WMo2Ni3Pd3 in Pmmn; r2SCAN; atomic volume 13.5 A^3/atom
ZnUO4 in P2/c, (010) surface plane; r2SCAN; surface energy per unit area 0.80 J/m2
KMn2(PO4)3 in R-3; r2SCAN+U; calculated density 3.43 g/cm3; signed distance to the hull of all other phases (positive above) -1 meV atom⁻¹
LaIrGa in Pnma; r2SCAN; bulk elastic modulus 111 GPa
Sc4As3Se in I4/mmm; r2SCAN; rigidity modulus 64 GPa; Young modulus 155 GPa
YPd4HgCd in Cmmm, (010) surface plane, slab: large; RPBE (remark: relaxed again to a volume 13% larger than its try's); ΔE_O (RPBE) 1.98 eV
Ta10NbPd in Cmmm; r2SCAN; bulk elastic modulus 205 GPa
ReB in Pnma; r2SCAN; calculated density 16.45 g/cm3; signed distance to the hull of all other phases (positive above) 246 meV atom⁻¹; E_coh 6.99 eV per atom; DOS at the Fermi level 0.41 per eV per atom
Ni17CuSn4Te2Se2 in P4mm; r2SCAN; E_f -0.15 eV per atom
Cs8As2Se9 in P-1; HSE06+D3; total magnetic moment per atom 0.00 μ_B/atom
CuMgGa2Si3BN8 in Pc; HSE06; calculated minimum direct energy gap 3.77 eV; calculated band gap including spin-orbit coupling 3.60 eV; calculated density 4.64 g/cm3; signed distance to the hull of all other phases (positive above) 117 meV atom⁻¹
MnAs4O7 in P1; r2SCAN+U; atomic volume 16.2 A^3/atom
Ca5TeSe3S in R3m; HSE06+D3; total magnetic moment per atom 0.00 μ_B/atom
K2HfO3 in P6_3/mcm; r2SCAN; total magnetic moment per atom 0.00 μ_B/atom
Hf5Ge2Si3O20 in I-4; r2SCAN; calculated density 7.18 g/cm3; signed distance to the hull of all other phases (positive above) 14 meV atom⁻¹; E_coh 6.87 eV per atom
Ti2Nb4Cd4Al2C3 in R-3m; r2SCAN+rVV10; calculated density 7.11 g/cm3; signed distance to the hull of all other phases (positive above) -7 meV atom⁻¹; E_coh 5.38 eV per atom; DOS at the Fermi level 0.32 per eV per atom